Computed values

According to TM, AlIn2Se3 (P1) has a hole mass (harmonic mean over directions) of 0.362 m_e.
At the SCAN+rVV10 level, K4InCl5 (I4/m) (remark: doubtful) shows a hole mass (harmonic mean over directions) of 0.926 m_e.